First-principles data

crystal	space group	case	functional	remark	result
MoOI2 adsorbed on Si-terminated Mo3Si(110)	-	-	detailed balance with unit sticking on rev-vdW-DF2	this method missed its lab check on binding energies	log10 of the desorption rate constant in s⁻¹ (200 °C) -30.5; log10 of the desorption rate constant in s⁻¹ (300 °C) -21.8; log10 of the desorption rate constant in s⁻¹ (400 °C) -15.8
amorphous SiO2 with 4.1 F per nm²	-	etch step (*O)2SiF2 + HCl(g) → (*O)SiClF2 + *OH (HCl breaking the Si-O back bond), at the Si that starts bonded to F at 1.56, F at 1.58, O at 1.60 and O at 1.61 Å, whose 1.61 Å bond breaks, 1.45 nm² cell	transition-state theory on HSE06-D3(BJ)//r²SCAN+rVV10 with a ωB97M-V cluster correction	r2SCAN+rVV10 missed its lab check on barriers; one patch of a glass that a learned potential made; one site of one small amorphous model; the surface is metastable, as it has a lower form	log10 of the rate of crossing the barrier in s⁻¹ (from the gas at 1 Torr, per free site, 25 °C) -20.4; log10 of the rate of crossing the barrier in s⁻¹ (from the gas at 1 Torr, per free site, 250 °C) -10.7; log10 of the rate of crossing the barrier in s⁻¹ (from the gas at 1 Torr, per free site, 600 °C) -5.4; log10 of the rate constant of crossing the barrier in s⁻¹ (from the adsorbed state, 25 °C) -16.0; log10 of the rate constant of crossing the barrier in s⁻¹ (from the adsorbed state, 250 °C) -4.5; log10 of the rate constant of crossing the barrier in s⁻¹ (from the adsorbed state, 600 °C) 1.6
the gas-phase reaction CuI2 → CuI + I	-	-	a collision-limit estimate on CCSD(T)//PBE0-D3(BJ)	not checked against measurements; spin-orbit coupling is treated only roughly; a large T1 diagnostic; the program warned about an electronic state	log10 of an upper bound on the high-pressure rate constant in s⁻¹ (200 °C) 0.4; log10 of an upper bound on the high-pressure rate constant in s⁻¹ (300 °C) 3.2; log10 of an upper bound on the high-pressure rate constant in s⁻¹ (400 °C) 5.1
beta-Si3N4	-	V_N defect, charge +2, spin 1/2, on the N site with 3 Si at a mean 1.73 Å, about Cs symmetry, nucleus: N with 3 Si at 1.68 to 1.76 Å, 1.68 Å from the atom with the most spin, mean of 2 alike	HSE	this charge is never the stable one	net p spin on the atom (in its PAW sphere) 0.027 electrons
Ir	Fm-3m, cubic	freestanding 0.67-nm-thick (111)-oriented thin film, 3 atomic layers	r²SCAN	not checked against measurements	excess energy over the bulk crystal (0 K) 0.672 eV/atom; excess energy per nominal surface area (0 K) 2.51 J/m²
amorphous HfO2 with 6.7 OH per nm²	-	reaction O-H* + Hf(NEtMe)4 → O-Hf(NEtMe)3* + HNEtMe (Hf(NEtMe)4 = tetrakis(ethylmethylamido)hafnium) at a full inhibitor layer of butylphosphonic acid (bound by BuPO3H2 + OH* → PC4H10O3* + H2O; 3.3 per nm²), less one molecule per cell,, 1.19 nm² cell	optB88-vdW//r²SCAN+rVV10	not checked against measurements; one patch of a glass that a learned potential made	transition-state energy (relative to the separated reactants) -1.37 eV; activation barrier (from the adsorbed state) 0.34 eV; shift of the transition-state energy by the inhibitor (inhibited less uninhibited surface, each at its best site) 0.81 eV; reaction energy (from the separated reactants to the adsorbed products) -1.43 eV; reaction energy (from the separated reactants to the separated products) -1.68 eV
HfF4 on Si(100)-(2×1) bearing an OH–H pair on every dimer in the same-side (non-alternating) arrangement along the row	-	coverage 0.85 per nm², intact	r²SCAN+rVV10	-	net Bader charge on the adsorbate -0.12 e; vacuum level shift on adsorption 0.88 eV
layer of atomic H on the Si-terminated C54-TiSi2(111) surface	-	axes a < b < c, 10.3 H atoms/nm²	BEEF-vdW on rescaled rev-vdW-DF2 geometries	the same calculation in rev-vdW-DF2 missed its lab check on pure metals; the clean surface is partly reconstructed; the layer reconstructs the surface, and other reconstructions may be lower	mean adsorption energy per H atom (H taken from gaseous ½ H2, negative if exothermic) -0.05 eV
Si3N4 on the polar faces of Al0.25Ga0.75N	-	mean line of the regular Si atoms inside the amorphous Si3N4 in a stack	PBEsol on HSE06 geometries	one small model of the interface; the frozen core made Si's shifts 12% too large in test molecules	standard deviation over atoms of the initial-state Si 2p shift 0.46 eV
hydrogen interstitial (H_i) in amorphous Ga-Zn oxide with Ga:Zn = 1:1	-	162-atom sample no. 6, Fermi level at the conduction band minimum, against ½H2	HSE	a learned potential made the glass; not checked against measurements; includes a lasting rearrangement of the glass	formation energy at the most stable site (charge -1, as a hydroxyl beside two trapped electrons) 0.19 eV
hydrogen interstitial (H_i) in amorphous Ga-Zn oxide with Ga:Zn = 2:1	-	charge +1, as a hydroxyl whose O is bonded to Zn at 1.91 Å, Zn at 1.95 Å, Zn at 2.08 Å, with the next O 1.6 Å from H	r²SCAN	a learned potential made the glass; this method's wavenumbers just missed their lab check	harmonic O-H stretch wavenumber 2768 cm-1; O-H bond length 1.016 Å; Bader charge of H 0.63 e
a stack of α-In2Se3 (fourfold side down), α-In2Se3 (fourfold side down) and α-In2Se3 (fourfold side up) (bottom to top) in AbBcA BaAcB AcBbA stacking	-	sites lettered from the bottom, anions in capitals	DFT-LDA	not checked against measurements; rough, as the gap is nearly or fully closed; the LDA lacks long-range dispersion	interlayer binding energy (per interface) 11.94 meV/Å²
the gas-phase reaction Hf(MeCp)(NMe2)3 → Hf(MeCp)H(NMe2)2 + MeN=CH2	-	-	transition-state theory on r²SCAN-D4//PBE0-D3(BJ)	not checked against measurements	log10 of the high-pressure rate constant in s⁻¹ (200 °C) -9.5; log10 of the high-pressure rate constant in s⁻¹ (300 °C) -5.7; log10 of the high-pressure rate constant in s⁻¹ (400 °C) -2.9
SiO on Rh(211)	-	-	r²SCAN+rVV10//rev-vdW-DF2	the same calculation in rev-vdW-DF2 missed its lab check; the slab's lower magnetic state isn't used	adsorption energy (negative if bound) -4.61 eV; formation energy (against H2O(g), SiH4(g) and H2(g)) -2.86 eV
Al single atom + V_Se(top) + V_Se(bottom), same column, in free-standing 1H-WSe2 monolayer	-	where it lands, in a periodic sheet of 79 atoms	r²SCAN+rVV10	-	highest filled level relative to the vacuum (on the atom's side) -4.96 eV; lowest empty level relative to the vacuum (on the atom's side) -4.29 eV
Al	Fm-3m, cubic	freestanding 1.84-nm-thick (111)-oriented thin film, 8 atomic layers, 300 K, current along [1-21]	PBEsol on rescaled r²SCAN geometries	not checked against measurements	ballistic conductance per width 30.2 G₀/nm; ballistic conductance per cross-sectional area 1.26 ×10¹⁵ S/m²; ratio to the bulk's ballistic conductance per area 0.842; ratio to the bulk's conductivity (at the same constant relaxation time) 0.692